[optPBE-vdW] tetragonal Hf4AlP in I422, tetragonal, Hf-site Nb, 1 out of 16: electronic density of states near the Fermi level (within about 0.4 eV) = 0.479 states/eV per atom
[DFT (PBEsol)] cubic CuGa4AlO8 in F-43m, cubic, neutral vacant O site (next to 1 Al and 3 Ga), 28-atom host supercell: electronic density of states near the Fermi level (within about 0.4 eV) = 0.277 states/eV per atom
[MS-B86bl] Ni6BSi2 in P31m: electronic density of states near the Fermi level (within about 0.4 eV) = 0.473 states/eV per atom
[r2SCAN meta-GGA] Nb4RhPt3 in P4/mmm, Zr substituting for Nb (next to 4 Nb and 8 Pt), 1 in 16: electronic density of states near the Fermi level (within about 0.4 eV) = 0.660 states/eV per atom
[DFT (PBEsol)] RhCo3Ni2Al6 in Fmmm, Ag substituting for Ni, 1 in 4: electronic density of states near the Fermi level (within about 0.4 eV) = 0.539 states/eV per atom, spin polarisation of the electronic states near the Fermi level = -4.05 %, cell spin magnetic moment = 1.832 Bohr magnetons, largest local spin magnetic moment μ_spin = 0.414 Bohr magnetons
[HSEsol] rhombohedral Ti8SiC3 in R-3m, rhombohedral, Ti-site Ta (3-fold site), 1 out of 16: electronic density of states near the Fermi level (within about 0.4 eV) = 0.446 states/eV per atom
[r2SCAN meta-GGA] Ta5MoMn2Ga4C4 in Cm, far pair: electronic density of states near the Fermi level (within about 0.4 eV) = 0.352 states/eV per atom, spin polarisation of the electronic states near the Fermi level = -20.57 %, cell spin magnetic moment = 10.62 Bohr magnetons, largest local spin magnetic moment μ_spin = 2.985 Bohr magnetons
[r2SCAN+rVV10] tetragonal La3Cu2BiO8 in P4mm, tetragonal, Cu-site Li (site 1 of 2), 1 out of 4 (remark: doubtful: the average over energy may be far from the value at the Fermi level itself, and can even change the other way): electronic density of states near the Fermi level (within about 0.4 eV) = 0.203 states/eV per atom
[HSE06 hybrid DFT] D024 TiPd3, Ti-site Na (site 2 of 2), 1 out of 12: electronic density of states near the Fermi level (within about 0.4 eV) = 0.147 states/eV per atom
[DFT (PBEsol)] hexagonal Ta7NbN8 in P-6m2, hexagonal: electronic density of states near the Fermi level (within about 0.4 eV) = 0.179 states/eV per atom, ω_max(Γ) of the simulation cell = 672.0 cm⁻¹, E_mix (ref. NbN and TaN, both P63/mmc) = -1.913 meV/atom
[WC] hexagonal LaPtPdIn in P-6m2, hexagonal, Pt-site Ag, 1 out of 8: electronic density of states near the Fermi level (within about 0.4 eV) = 0.509 states/eV per atom
[optB88-vdW] W3ReS2Se6 in Pm, neutral Se vacancy (site 5 of 6), 24-atom cell: electronic density of states near the Fermi level (within about 0.4 eV) = 0.198 states/eV per atom